DFT results

* baddeleyite-type hafnia, oxygen–hafnium divacancy, charge -3, spin 1/2, on the O site with 3 Hf at a mean 2.08 Å, about C1 symmetry, nucleus: O with 4 Hf at 2.12 to 2.26 Å, 4.88 Å from the atom with the most spin: r2SCAN on HSE06 geometries (remark: in a test radical the isotropic part was over 25% off the all-electron value) isotropic hyperfine parameter a for ¹⁷O -8.89 MHz, ¹⁷O dipolar hyperfine coupling T (A∥ = a$_{iso}$ + 2T) -1.25 MHz
* the gas-phase reaction GeH4 + H2O → GeH3(OH) + H2: transition-state theory on r2SCAN-D4//PBE0-D3(BJ) (remark: not checked against measurements; the barrier from the reactants' complex may be much higher) common logarithm of the pseudo-unimolecular rate constant in s⁻¹ at 200 °C with the co-reactant at 100 Pa -15.9, common logarithm of the pseudo-unimolecular rate constant in s⁻¹ at 300 °C with the co-reactant at 100 Pa -12.4, common logarithm of the pseudo-unimolecular rate constant in s⁻¹ at 400 °C with the co-reactant at 100 Pa -9.9
* electron-impact cracking of Si$_2$H$_5$Cl gas to SiH$_2$Cl⁺ + SiH$_3$ + 2e⁻, parent molecule: chlorodisilane: B2GP-PLYP-D3(BJ)//ωB97X-D3(BJ) (remark: not checked against measurements) 0 K thermochemical limit for the reaction 11.02 eV
* near-interface Si DB (three Si back bonds) with extra F in HfO$_2$/Si(001), 0.6 Å deep in Si, interface 1, top HfO$_2$/Si(001) interface: HISS (remark: one site in one model; a nearby site is lower; a lower state of another sort isn't counted; the site was built around H, so may be tight; a lower structure may be missing; not checked against measurements) energy required to remove F as a free atom with E$_F$ at the top of the Si valence band 5.27 eV
* gas-phase protolysis Ru(EtCp)(dmpd) + HCl → Ru(EtCp)Cl + Hdmpd, Hdmpd: 2,4-dimethyl-1,3-pentadiene, dmpd: 2,4-dimethylpentadienyl: r2SCAN-D4//ωB97X-D3(BJ) (remark: the same calculation in ωB97M-V missed its lab check on activation energies) singlet TS enthalpy at 298 K with respect to the isolated reactants (step 2 of 2) 37.7 kJ mol⁻¹
* Si-terminated bare CoSi$_2$(111) surface (outermost trilayer Si-Co-Si), surface Co atom (bonded to 7 Si, and to Cl and Ti of the adsorbate; 0.4 Å below the adsorbate-free surface's top heavy atom) beside reacted TiCl4 (split into Cl3Ti (on Co and Si) and Cl (on Co and Si)), adsorbed at a surface density of 0.91 × 10¹⁴ per cm²: r2SCAN on r2SCAN+rVV10 geometries (remark: other products may be lower) Bader charge on Co in the ground state -0.75 e, final-state Bader charge of Co, including the core-hole charge -0.51 e
* Al$_3$Lu [Pm$\bar{3}$m], Al on the Lu site: DFT (r2SCAN) point-defect relaxation volume from a 216-site supercell calculation -3.4 Å^3, shortest defect–Al distance 2.87 Å, net atomic charge of the Al defect atom from Bader analysis 0.20 e
* bixbyite indium(III) oxide [Ia$\bar{3}$], substitutional Zn on the In site neighboring substitutional N on the O site, charge state +1, C1 symmetry: HSE06 at r2SCAN's lattice N–O bond length at the defect 1.364 Å
* a rearranged form of bare β-Ga2O3(010), after adsorbing 5.1 HBr per nm², 1.37 nm² cell: r2SCAN+rVV10 (remark: a rebuilt layer, which a real surface needn't reach; from a provisional projection) mean H-O ICOHP for added hydrogen bonded to 1 O -8.84 eV, ICOBI_avg (H–O) for added H with 1 H–O bonds 0.74
* gaseous FeOCl2, name: dichlorooxoiron: ωB97M-V without VV10//ωB97X-D3(BJ) (remark: not checked against measurements) mean electronic polarisability at zero frequency 9.82 Å^3
* In_i in CDO (SiCOH), CH3/Si = 2/3, charge state q = +1, arithmetic mean over cells: DFT (r2SCAN) (remark: not checked against measurements; the glass is a bond-switching model) barrier to diffuse 10 Å from its lowest-energy site 0.80 eV
* near-interface Ga dangling bond backed by three N, SiO$_2$ on the polar faces of Al$_{0.25}$Ga$_{0.75}$N, in Al$_{0.25}$Ga$_{0.75}$N, 0.5 Å from the metal-polar Al$_{0.25}$Ga$_{0.75}$N(0001)/SiO$_2$ interface (no. 1): hybrid DFT (HSE06) (remark: one site in one model; this method failed its lab check on Si and SiC; includes rebonding) defect level above the Al$_{0.25}$Ga$_{0.75}$N VBM for a change of charge from 0 to +1 with atoms frozen in the initial-state geometry 1.87 eV, relaxation energy after the vertical transition from charge 0 to +1 1.29 eV, configuration-coordinate difference ΔQ between the +1 and 0 charge states 7.1 amu^½ Å
* N on O's site with added H near the interface of amorphous HfO2 on amorphous In3GaZn2O8, 6.4 Å into the amorphous In3GaZn2O8 from interface 1: hybrid DFT (HSE06) (remark: one site in one model; includes a wider rearrangement of the stack; the passivant doesn't stay bonded at the defect; binding against interstitial H probably comes from the glass's unlike sites, not an attraction; not checked against measurements) binding energy (positive if bound) relative to interstitial H 6.3 Å into the amorphous In$_3$GaZn$_2$O$_8$, Fermi level at mid-gap of amorphous In$_3$GaZn$_2$O$_8$ 0.32 eV
* a free-standing (111) film of 5 cation layers cut from cubic P-43m ZrO2, with 2 × (O replaced by NH) on each face per 45 Å² cell: r2SCAN on r2SCAN+rVV10 geometries (remark: not checked against measurements) bulk energy of the parent phase with respect to monoclinic P21/c bulk 112.2 meV per cation
* O vacancy in the vicinity of the a-In$_3$GaZn$_2$O$_8$/a-Al$_2$O$_3$ interface, layer: amorphous Al$_2$O$_3$, distance from interface 1: 5.2 Å, bonded atoms: 4 Al: DFT (r2SCAN) (remark: one site in one model; one charge is only metastable; a nearby site is lower; a lower state of another sort isn't counted; a lower structure may be missing; the same calculation in HSE06 missed its lab check) thermodynamic transition level ε(+2/+1) relative to the valence band maximum of amorphous In$_3$GaZn$_2$O$_8$ 2.94 eV, thermodynamic transition level ε(+2/0) relative to the valence band maximum of amorphous In$_3$GaZn$_2$O$_8$ 2.64 eV
* cristobalite-like germanium diselenide [I$\bar{4}$2d], substitutional Cr on the Ge site: hybrid DFT (HSE06) (remark: this method missed its lab check) lowest stable net charge -2 e
* gaseous SiFCl⁻, doublet, anion of: chlorofluorosilylene: ωB97X-D3(BJ) Hirshfeld partial charge on silicon -0.31 e, Hirshfeld partial charge on fluorine -0.30 e, Hirshfeld partial charge on chlorine -0.39 e, Hirshfeld spin population on the Si atom 0.86, Hirshfeld spin population on the F atom 0.06, Hirshfeld spin population on the Cl atom 0.08
* free pair of neutral iodine and barium atoms, best candidate found for the electronic ground state: scalar-relativistic r2SCAN energy of the HOMO with the atoms 1.4 Å apart -2.79 eV, energy of the HOMO with the atoms 1.5 Å apart -2.90 eV, energy of the HOMO with the atoms 1.6 Å apart -2.40 eV, energy of the HOMO with the atoms 1.8 Å apart -3.03 eV, energy of the HOMO with the atoms 2 Å apart -2.88 eV, energy of the HOMO with the atoms 2.2 Å apart -2.82 eV
* vacant O site near the amorphous HfO$_2$/monolayer MoS$_2$ interface, 1.1 Å into the amorphous HfO2 from interface 1, total charge +1, reaction: H in the O vacancy → the vacancy + H on a nearby anion: HISS (remark: one path at one site in one model; may include a change elsewhere in the stack; not checked against measurements) forward energy barrier 0.99 eV, activation energy for the reverse reaction, E$_a$,r 0.28 eV, reaction energy ΔE$_r$ (E$_{FS}$ − E$_{IS}$) 0.71 eV
* hydrogenated amorphous SiCN with 39 atomic percent hydrogen (simulated as Si$_{36}$N$_{22}$C$_{28}$H$_{54}$), reaction Si-CH3 + HF → Si-F + CH4 of one molecule with one Si-CH3 bond, one bond chosen for a low TS, 1.87 Å long, coordination 2 N + 2 C at the attacked Si and 3 H + 1 Si at the leaving C, angles to the bond at that C 110°, 111°, 113°: rev-vdW-DF2 on r2SCAN+rVV10 geometries (remark: barely checked against measurements; the glass is a bond-switching model; other bonds change too; probably about 0.2 eV too low, to judge by coupled cluster on molecules) E(TS) − E(free molecule) − E(empty glass) 1.01 eV, activation energy relative to the molecule's lowest-energy state next to the bond 1.70 eV
* free-standing 2H-MoS$_2$ monolayer with Cu at the S site: rev-vdW-DF2 (remark: not checked against measurements) formation energy when neutral (from fcc Cu and α-S) 3.56 eV
* Co(CO)$_3$(NO) adsorbed on the Al/Co-terminated CoAl(110) surface: rev-vdW-DF2 (remark: this method missed its lab check on binding energies; some starts fell apart, so it may be short-lived) adsorption free energy in the harmonic approximation at 200 °C and 10 Pa -1.45 eV, adsorption free energy in the harmonic approximation at 300 °C and 10 Pa -1.15 eV, adsorption free energy in the harmonic approximation at 400 °C and 10 Pa -0.86 eV
* gas-phase reaction Rh(EtCp)(chd) → Rh(chd) + EtCp, chd: 1,3-cyclohexadiene: a collision-limit estimate on ωB97M-V//PBE0-D3(BJ) with Lindemann falloff (remark: not checked against measurements; unsure, as CCSD(T) disagrees; a structure keeps a stray imaginary mode) log₁₀ k$_{ub}$ (s⁻¹), upper bound at T = 300 °C and p(N$_2$) = 100 Pa -17.9
* InGaZnO$_4$ in the amorphous state, Zn atom (bonded to 4 O at 1.85 to 2.11 Å), pristine, quenched model 4: DFT (r2SCAN) (remark: such values missed their lab check; a learned potential made the glass) ⁶⁷Zn quadrupole coupling C_Q (eQV_zz/h) -31.2 MHz, electric field gradient asymmetry parameter 0.78